Crystal  Symmetry  Case  Theory  Remark  Result
gaseous InBr3(SMe2)⁻  -  doublet, anion of: tribromo(dimethyl sulfide)indium  ωB97X-D3(BJ)  -  Hirshfeld charge of the indium atom 0.22 e; lowest Hirshfeld partial charge on any Br atom -0.42 e; most positive bromine Hirshfeld atomic charge -0.40 e; Hirshfeld charge on the dimethyl sulfide ligand 0.03 e; In Hirshfeld spin population 0.53; minimum Hirshfeld spin population on any Br atom 0.14
ZnTe  F-43m  Sb on Zn's site  DD-RSH-CAM  -  nearest-neighbour distance d_NN of Sb (neighbour: Te), charge +2 2.82 Å; off-center displacement of Sb (charge state +2) 0.03 Å; nearest-neighbour distance d_NN of Sb (neighbour: Te), charge +1 2.85 Å; off-center displacement of Sb (charge state +1) 0.31 Å; nearest-neighbour distance d_NN of Sb (neighbour: Te), charge 0 2.84 Å; off-center displacement of Sb (charge state 0) 1.16 Å
gaseous AlMe(OiPr)⁻  -  singlet, anion of: isopropoxo(methyl)aluminium  ωB97X-D3(BJ)  -  E_ZPE 3.593 eV
sinoite (disilicon dinitride oxide)  -  Cd at the Si position, at the chemical-potential limit giving the lowest formation energy, Δμ(Cd) = 0 eV, Δμ(Si) = -1.69 eV (elemental references)  r²SCAN with HSE06 band edges  not converged with the cell's size; not checked against measurements  defect formation energy at the valence band maximum (q = -2) 11.39 eV; formation energy ΔE_f with the Fermi level at the center of the bandgap 4.77 eV
TaCl5 adsorbed on bare β-Ga2O3(010)  -  coverage 0.73 per nm², intact  ωB97M-V//r²SCAN+rVV10  not checked against measurements; partly dissociated, with a bond stretched by over 18%; the surface is metastable, as it has a lower form; at best metastable, as a reacted form is lower in r2SCAN+rVV10  adsorption energy, negative when adsorption is favourable -3.91 eV
HCN adsorbate on (021)-oriented C49 TiSi2 terminated by its Si plane (lattice constants a < c < b)  -  -  RPBE//rev-vdW-DF2  the same calculation in rev-vdW-DF2 missed its lab check  surface binding energy of the adsorbate, E_b (negative if bound) -1.12 eV; ΔE_f (vs. CH4(g), NH3(g), H2(g)) 2.08 eV
CH3NCCH2 on the Al-terminated (100) surface of RuAl  -  -  optB88-vdW//rev-vdW-DF2  the same calculation in rev-vdW-DF2 missed its lab check  surface binding energy of the adsorbate, E_b (negative if bound) -2.58 eV; ΔE_f (vs. CH4(g), NH3(g), H2(g)) 2.45 eV
pyridine adsorbed on Si(100)-(2×1), with one H on each dimer atom  -  adsorbed as the whole molecule, 0.85 per square nanometre  r²SCAN+rVV10  -  surface preparation energy (distortion to the adsorption geometry) 0.01 eV; adsorbate preparation energy 0.01 eV; interaction energy between the deformed adsorbate and the deformed surface -0.32 eV; change in nonlocal dispersion energy on adsorption -0.19 eV
a Ga dangling bond (backed by two As and one O) with added H near the interface of Al2O3 on cation-terminated In0.5Ga0.5As(001)  -  0.4 Å into the In0.5Ga0.5As from interface 1, the upper cation-terminated (001) face of In0.5Ga0.5As against Al2O3  HISS  one site in one model; a lower structure may be missing; not checked against measurements  energy released on binding a free H atom, with the defect in charge state 0 both before and after 3.17 eV; E_bind(H) (relative to the isolated atom, ε_F at the VBM of In0.5Ga0.5As, positive if exothermic) 2.16 eV; H binding energy relative to the gas-phase atom (positive when bound, E_F midway between the VBM and CBM of In0.5Ga0.5As) 2.58 eV; E_b vs. free H atom (E_F = E_c of In0.5Ga0.5As, > 0 if bound) 3.00 eV
interstitial H near the interface of amorphous HfO2 on amorphous SiO2  -  2.5 Å into the amorphous SiO2 from interface 2, bonded to 1 O at charge +1, bonded to 1 Si at charge -1  hybrid DFT (HSE06)  one site in one model; a metastable level; includes a wider rearrangement of the stack; the H stays a proton, with its electrons on the stack's own atoms; this method missed its lab check; includes rebonding  vertical trap level E_T − E_V(a-HfO2) for charge 0 → +1 0.51 eV; structural relaxation energy after vertical charging, q = 0 to q = +1 4.44 eV; total mass-weighted displacement, +1/0 19.4 amu^½ Å
InGaZnO4 in the amorphous state  -  O atom (neighbours Zn at 1.95 Å (which has 3 O), Zn at 1.98 Å (4 O), In at 2.15 Å (6 O), In at 2.34 Å (6 O); 2.83 Å from the defect) at an O vacancy holding one H (charge 0; as H on metal; the missing O was bonded to 1 In, 1 Ga and 1 Zn; nearest metals In at 1.9 Å, Zn at 2.0 Å, Ga at 2.3 Å, In at 2.8 Å and In at 3.5 Å)  DFT (r2SCAN)  a learned potential made the glass; it may ionize in a larger cell; this form is never the stable one in HSE06  integrated s spin density within the atom's PAW sphere 0.006 electrons; p component of the local spin magnetization in the PAW sphere 0.045 electrons
α-cristobalite SiO2(101) surface with 4.9 single silanol groups per nm²  -  N atom (in C8H19MoN2O; bonded to C and Mo) of the adsorbed product of the step O-Mo(NtBu)2(NMe2)* + H2O → O-Mo(NtBu)2(OH)* + HNMe2 (earlier: Mo(NtBu)2(NMe2)2 binds at O-H and loses NMe2 as HNMe2), adsorbate coverage of 0.61 per nm²  HSE06 ΔSCF on r²SCAN+rVV10 geometries  its lab check passed, but had no case like this; the product may have lower forms  BE(N 1s) relative to E_vac of the surface prior to adsorption (single-line experimental calibration) 403.63 eV
amorphous Ga-Zn oxide (Ga:Zn = 2:1)  -  O atom (bonded to 3 Ga; 3.30 Å from the defect) at an O vacancy holding one H (charge +1; as H on metal; the missing O was bonded to 3 Ga; nearest metals Ga at 1.8 Å, Ga at 2.0 Å, Ga at 2.3 Å, Zn at 3.2 Å and Ga at 3.3 Å)  DFT (r2SCAN)  not checked against measurements; a learned potential made the glass; without the cell's charged background, about 0.2 eV higher per unit of positive charge; with the core hole its sign may differ  initial-state O 1s core-level binding energy shift relative to the O average in the defect-free film 0.14 eV; defect-induced initial-state shift in the O 1s binding energy of the same atom 0.37 eV
amorphous indium gallium zinc oxide with an atomic ratio of In:Ga:Zn = 2:2:1  -  O atom (neighbours In at 2.08 Å (which has 5 O), In at 2.08 Å (6 O), In at 2.11 Å (5 O); 2.6 Å from the defect) at interstitial H (charge -1; as H on metal; nearest metals In at 1.9 Å, In at 2.0 Å, Ga at 2.6 Å, Ga at 3.1 Å and In at 3.1 Å)  r²SCAN ΔSCF  not checked against measurements; a learned potential made the glass; usually not the lowest form at this charge; without the cell's charged background, about 0.2 eV higher per unit of positive charge  O 1s binding energy relative to the average for oxygen in the defect-free film -0.59 eV
w-AlN:Y with Y at 16.7% of cation sites  -  (0001) layer, -1% biaxial strain, one quasi-random Al40Y8N48 structure, lowest polarization-inversion path found with no constraint on the path, 48 formula units  DFT (r2SCAN)  not checked against measurements  energy barrier for polarization reversal 61.1 meV per formula unit
amorphous indium gallium zinc oxide with an atomic ratio of In:Ga:Zn = 1:3:2  -  In atom (neighbours O at 2.13, 2.16, 2.17 and 2.17 Å; nearest metal Ga at 3.03 Å; 2.0 Å from the defect) with the most spin in its sphere at an O vacancy (charge +1; the missing O was bonded to 2 In and 2 Zn; nearest metals In at 2.0 Å, Zn at 2.1 Å, Zn at 2.3 Å, In at 2.8 Å and Zn at 3.2 Å)  LAK on r²SCAN geometries  a learned potential made the glass; this form is never the stable one in HSE06  integrated s spin density within the atom's PAW sphere 0.125 electrons; p component of the local spin magnetization in the PAW sphere 0.075 electrons; d-projected spin population within the atomic PAW sphere 0.005 electrons
the reaction SiCl2N(C(CH3)(NCH3))(CH3)* → Me-amd* + SiCl2* on Ni-terminated δ-Ni2Si(100) (axes b < a < c)  -  Me-amd: N,N'-dimethylacetamidinate  r²SCAN+rVV10//rev-vdW-DF2  not checked against measurements  ΔE_r (each adsorbed species calculated separately) 0.07 eV
clean TiN(100) surface  -  reaction BuCN → C5H8N* + H* (by C-H scission, with the H going to the surface's N; BuCN = pentanenitrile), 10 Pa gas pressure, 1.16 nm² cell  transition-state theory on rev-vdW-DF2//r²SCAN+rVV10  this method missed its lab check on sticking probabilities; the product can fall back, so it assumes a further step that takes 1 s; with estimated vibrations  log10(r_net / s⁻¹) per site at 150 °C, competing reactions neglected -11.0; log10(r_net / s⁻¹) per site at 250 °C, competing reactions neglected -11.7; log10(r_net / s⁻¹) per site at 350 °C, competing reactions neglected -12.1; log10(r_net / s⁻¹) per site at 450 °C, competing reactions neglected -12.4
In–O bond cleavage in In(OH)2(H2O)-OIn(OH)2(H2O) (a cluster model of In2O3) by H3PO4 in aqueous solution  -  3 additional explicit water molecules, 1 M etchant, pathway in which the metal first binds the incoming group  ωB97M-V/SMD//B3LYP-D4  this method missed its lab check; includes the metal's uptake of water; the metal may hold too few waters; forms with a further bridge, which can be much lower, were left out  Gibbs free energy change at 25 °C on going from the separated reactants to transition state 4 (breaking of the In-O bond) -70.7 kJ mol⁻¹; free energy of the product complex with respect to the isolated reactants at 25 °C -72.8 kJ mol⁻¹
the (20-23)[1-210] symmetric tilt grain boundary in AlB2-type TiB2  -  -  RPBE  not checked against measurements; the cut leaves faces that lie above the crystal's plain ones  work of separation of the interface 4.34 J/m2
Ru2Al3  I4/mmm, No. 139  off-center O on the Ru site  RPBE + defect scattering theory  not checked against measurements  Δρ_0,avg/c in the dilute limit 40.4 μΩ cm per at.%
gaseous Fe(CO)4  -  name: tetracarbonyliron  ωB97M-V//ωB97X-D3(BJ)  not checked against measurements; unsure, as CCSD(T) disagrees; a ground state's spin is unsure  adiabatic electron affinity (AEA) 1.92 eV
Cu3Al  Pmmn, No. 59  stoichiometric, a < b  PBEsol + transition-state theory with r²SCAN vibrations  the same calculation in r2SCAN missed its lab check on diffusion in compounds; leaves out a mechanism that could be faster; a lower path may exist  activation energy for net-transport (non-tracer) diffusion of whole formula units along the a axis at 300 °C 2.21 eV; log10 of the mass-transport (not tracer) diffusion coefficient of whole formula units in cm²/s at 100 °C along the a axis -30.9; log10 of the mass-transport (not tracer) diffusion coefficient of whole formula units in cm²/s at 300 °C along the a axis -20.4; log10 of the mass-transport (not tracer) diffusion coefficient of whole formula units in cm²/s at 400 °C along the a axis -17.5
4H-silicon carbide  P63mc, No. 186  vacancy–O defect pair (V_Si–O_i), 4H polytype, charge -1, spin 1/2, on the hexagonal site of Si, about Cs symmetry, nucleus: C with 3 Si at 1.79 Å, 3.45 Å from the atom with the most spin  hybrid DFT (HSE06)  -  ¹³C isotropic hyperfine parameter a_iso 34.4 MHz; ¹³C anisotropic hyperfine parameter b (A∥ = a + 2b) 6.42 MHz; atomic spin population (Voronoi partitioning) 0.069 electrons; PAW-sphere s spin population of the atom 0.006 electrons; integrated p spin density inside the atomic PAW sphere 0.036 electrons
amorphous In-Ga-Zn oxide (In:Ga:Zn = 4:2:3)  -  Zn atom (bonded to 4 O at 1.90 to 2.24 Å), defect-free, quenched sample 6  DFT (r2SCAN)  such values missed their lab check; a learned potential made the glass; the sign means little, as η is near 1  ⁶⁷Zn quadrupole coupling constant (C_Q) 30.4 MHz; EFG asymmetry parameter η 0.91
CH3C(CH)OH* dissociation to CH3C(CH)O* + H* at the (110) surface of molybdenum  -  -  rev-vdW-DF2  this method missed its lab check  energy barrier for the surface reaction from the adsorbed initial state 0.47 eV
clean Ge(001)-(2×1) surface  -  neutral As atom on Ge's site, slab model with a 1.28 nm² lateral cell  HSE06-D3(BJ)//r²SCAN+rVV10  r2SCAN+rVV10 missed its lab check  E_seg, 9th → 6th layer (negative if favorable) -0.19 eV
bare Cu(111) slab  -  reaction RuCp2 → C10H9Ru* + H* (by C-H scission; RuCp2 = bis(cyclopentadienyl)ruthenium) at a full inhibitor layer of pyridine (bound by pyridine → C5H4N* + ½ H2; 4.7 per nm²), less one molecule per cell,, 1.48 nm² of surface per supercell  rev-vdW-DF2//r²SCAN+rVV10  not checked against measurements  transition-state energy referenced to the reactants at infinite separation 1.47 eV; activation energy E_a referenced to the adsorbed state 1.99 eV; shift of the transition-state energy by the inhibitor, inhibited less uninhibited surface, each at its best site 1.00 eV; energy change of reaction from isolated reactants to adsorbed products 0.78 eV
amorphous indium gallium zinc oxide with an atomic ratio of In:Ga:Zn = 1:2:1  -  O atom (bonded to 2 Ga and 1 Zn; 2.87 Å from the defect) at an O vacancy holding one H (charge +1; as H on metal; the missing O was bonded to 3 Ga; nearest metals Ga at 1.9 Å, Ga at 2.3 Å, Ga at 2.3 Å, Zn at 2.5 Å and Ga at 3.4 Å)  LAK on r²SCAN geometries  such values missed their lab check; a learned potential made the glass  nuclear quadrupole coupling constant C_Q of ¹⁷O 4.18 MHz
vapor-phase elimination of atomic Cl from SiCl(NH2)3 to give Si(NH2)3  -  -  CCSD(T)//ωB97X-D3(BJ)  not checked against measurements  ΔE_diss(0 K) 5.12 eV
hydrogenated amorphous silicon carbide (SiC:H) with 42% H (modelled as Si40C44H60)  -  reaction Si-C + H2 → Si-H + H-C of one molecule with one Si-C bond, at one 1.88 Å bond picked as typical, with the attacked Si bonded to 1 H and 3 C, and the leaving C to 2 H and 2 Si at angles of 108°, 111° and 112° to the bond  rev-vdW-DF2 on r²SCAN+rVV10 geometries  the same calculation in r2SCAN+rVV10 missed its lab check on reaction energies; the glass is a bond-switching model  ΔE_rxn (vs. free molecule + empty glass, negative = favourable) 0.27 eV
Si dangling bond backed by two O and one Si near the SiO2/Si(110) interface  -  1.4 Å into the amorphous SiO2 from interface 1, total charge 0, reaction: Si• + H2O → Si-OH + H  HISS  one path at one site in one model; the released atom ends up bonded, not free; an end point may not be fully relaxed; more than one step, with one saddle converged; not checked against measurements  reverse energy barrier 1.16 eV